Computed values

At the LDA level, Al4P3N (space group P-43m) shows a B0 of 108 GPa.
According to AM05, rock-salt SnAs (space group Fm-3m) has a B0 of 72 GPa.
According to MACE-MPA-0 (machine-learned potential), BiTaNa2O6 (space group P4/mmm, #123) has a B0 of 137 GPa.
According to r2SCAN, AlIn2Sb3 (space group C2221, #20) (same cell size and shape as Ga2AlSb3) has a B0 of 79 GPa.
At the MACE-MPA-0 (machine-learned potential) level, Li3GaAs2Mo2O14 (space group P-1, #2) shows a B0 of 71 GPa.
According to PET-OMat-S+D3(BJ) (machine-learned potential), V2Sn2S7Se (space group P3m1) has a B0 of 38 GPa.
At the PET-OMat-S+D3(BJ) (machine-learned potential) level, Zn2SSe (space group P-4m2, #115) shows a B0 of 69 GPa.
According to MACE-MPA-0 (machine-learned potential), NbCrLiO4 (space group Imma, #74) (remark: doubtful: it relaxed to a cell whose proportions differ from the given one's by over 8%) has a B0 of 114 GPa.
According to PBE, AlInO3 (space group R32, #155) has a B0 of 186 GPa.
At the GFN1-xTB (tight binding) level, Pd shows a B0 of 150 GPa. Experimentally, it has a bulk modulus of 180.8 GPa (300 K).
At the EAM (force field) level, TaW3Mo3 (space group Cm) shows a B0 of 273 GPa.
At the MACE-MPA-0 (machine-learned potential) level, Co3Cr3Ge2 (space group P-6m2, #187) shows a B0 of 171 GPa.
At the r2SCAN level, cubic perovskite MgAgF3 (space group Pm-3m, #221) shows a B0 of 96 GPa.
At the PET-OMat-S (machine-learned potential) level, Au3Ag (space group Pm-3m, #221) (same cell size and shape as CuAu3) shows a B0 of 192 GPa.
At the MACE-MPA-0 (machine-learned potential) level, Ga4MgCdO8 (space group F-43m, #216) shows a B0 of 155 GPa.
At the PBEsol level, ZnMgSSe (space group P3m1, #156) shows a B0 of 61 GPa.